formula & space group & case & theory & remark & result & experiment \\
\hline
CuGaAl & F-43m & - & DFT (PBEsol) & - & elastic Debye temperature 384.6 K & - \\
Zn3Si & P63/mmc & - & DFT (LDA) & - & formation energy 0.2 eV per atom & - \\
SrCr₂C₂ & I4/mmm, tetragonal & +0.5% biaxial strain in the (001) plane & vdW-DF-cx & - & magnetic moment 0.0 μB per atom & - \\
KNaNb2O6 & Pm & -2.25% biaxial strain in the (001) plane & DD-PBE0 & - & calculated smallest direct gap 4.659 eV & - \\
K₂HgBr₂Cl₂ & C2/m, monoclinic & - & DFT (LDA) & - & formation energy -1.6 eV per atom & - \\
ZrHfGe₂Sb₂ & P4mm, tetragonal & - & HISS & - & volume 21 Å³ per atom & - \\
CaNi₄O₈ & R-3m, rhombohedral & -1.5% uniaxial strain along [0001] & HISS & - & largest spin moment on one atom 1.749 μB; energy relative to the unstrained cell 1.202 meV/atom; uniaxial stress, positive in tension -2.179 GPa & - \\
chalcopyrite CuAlS₂ & - & -1.5% biaxial strain in the (110) plane & hybrid DFT (HSE06) & - & calculated band gap 3.1 eV & unstrained CuAlS2 (chalcopyrite, I-42d): band gap = 3.5 eV (direct) \\
PbCd₅Te₅S & R3, rhombohedral & - & DFT (r2SCAN) & doubtful & static dielectric constant 13 & - \\
CsLi₂TeCl & I4mm, tetragonal & - & hybrid DFT (HSE06) & - & calculated band gap 3.5 eV & - \\
Fe3Si & Fm-3m & -1.6% uniaxial strain along [001] & hybrid DFT (HSE06) & - & calculated band gap 0.0 eV & unstrained Fe3Si (Fm-3m): band gap = 0 eV (metallic, no gap) \\
ordered Mg₀.₂₅Cd₀.₇₅Te & P3m1, trigonal & - & TASK & - & calculated smallest direct gap 2.283 eV & - \\
Nb₂CdC & P6₃/mmc, hexagonal & - & hybrid DFT (HSE06) & without LO-TO splitting & highest zone-center phonon 673 cm⁻¹ & - \\
TaSi4C3Ge2 & Cm & - & PET-OMAD-S (machine-learned potential) & - & lowest optical phonon at the zone centre (negative if imaginary) -159.8 cm⁻¹ & - \\
BaYPd₂Ga₂ & P-3m1, trigonal & - & DFT (r2SCAN) & - & resistivity times mean free path, ρλ (along c) 32.49 10⁻¹⁶ Ω m² & - \\
CuAuIn₄ & P4/mmm, tetragonal & - & DFT (PBEsol) & - & density of states within about 0.2 eV of the Fermi level 0.338 states/eV per atom & - \\
VCr3 & Fm-3m & - & hybrid DFT (HSE06) & - & density of states within about 0.2 eV of the Fermi level 0.425 states/eV per atom; mean Fermi velocity 6.853 10⁵ m/s & - \\
MoAs & P-6m2 & -3% uniaxial strain along [0001] & rMS-RPBEl & - & density of states within about 0.2 eV of the Fermi level 0.480 states/eV per atom; mean Fermi velocity 5.178 10⁵ m/s; Drude plasma energy (mean over directions) 4.926 eV; Drude plasma energy (in the basal plane) 4.736 eV; Drude plasma energy (along c) 5.286 eV; resistivity times mean free path, ρλ (mean over directions) 12.19 10⁻¹⁶ Ω m² & - \\
Lu₂Pd₂Ge & Immm, orthorhombic & - & DFT (PBEsol) & - & longitudinal speed of sound in a polycrystal 3.842 km/s; transverse speed of sound in a polycrystal 1.769 km/s; elastic Debye temperature 221.9 K & - \\
GaAlNP & Pmn2₁, orthorhombic & - & hybrid DFT (HSE06) & - & calculated band gap 0.5 eV & - \\
CaTiIr & P4/nmm, tetragonal & - & DFT (PBEsol) & without LO-TO splitting & highest zone-center phonon 288 cm⁻¹ & - \\
Sr₂Zn₂GeSn & P-6m2, hexagonal & - & WC & - & density of states within about 0.2 eV of the Fermi level 0.194 states/eV per atom & - \\
HfZrTi₂Ta₄Ge₄ & Amm2, orthorhombic & - & DFT (r2SCAN) & - & volume 18 Å³ per atom & - \\
InO & I4/mmm & -1% biaxial strain in the (001) plane & DFT (LDA) & - & volume 17 Å³ per atom & - \\
Cd₄Zn₂SeS₃Te₂ & C2, monoclinic & -4.5% biaxial strain in the (001) plane & revPBE0 & - & volume 26 Å³ per atom & - \\
Mo₃Ag & P2/m, monoclinic & - & DFT (PBEsol) & - & bulk modulus 211 GPa & - \\
NaInSnF₆ & P312, trigonal & - & hybrid DFT (HSE06) & - & lowest optical phonon at the zone centre (negative if imaginary) 48.07 cm⁻¹ & - \\
CuNiP & F-43m, cubic & - & DFT (r2SCAN) & - & phonon-limited resistivity at 300 K 8 μΩ cm & - \\
Au₅Ag & Cmmm, orthorhombic & +0.5% uniaxial strain along [010] & DFT (PBEsol) & without LO-TO splitting & highest zone-center phonon 158 cm⁻¹ & - \\
Fe₂CoIr₆ & P-31m, trigonal & - & DFT (r2SCAN) & doubtful & volume 14 Å³ per atom & - \\
Mo₂PtNi & I4/mmm, tetragonal & - & hybrid DFT (HSE06) & doubtful: it includes the strain energy of another functional's geometry & formation energy -0.1 eV per atom & - \\
Be₄CdTe₅ & I-4m2, tetragonal & -1.6% uniaxial strain along [001] & GFN1-xTB (tight binding) & - & energy relative to the unstrained cell 1.586 meV/atom; uniaxial stress, positive in tension -1.328 GPa & - \\